First-principles data

CaAgP(10-10) (P-62m) on BaCl2(001) (Pnma)
functional: r2SCAN+rVV10
work of separation (WoS): 0.705 J m-2
minimum distance across the interface d_min: 2.73 Å
interfacial dipole energy: 1.27 eV

TiSi(110) (Pnma) on BaAg5(11-21) (P6/mmm)
functional: r2SCAN+rVV10
work of separation (WoS): 1.76 J m-2
minimum distance across the interface d_min: 2.54 Å
work function difference (TiSi minus BaAg5): 0.767 eV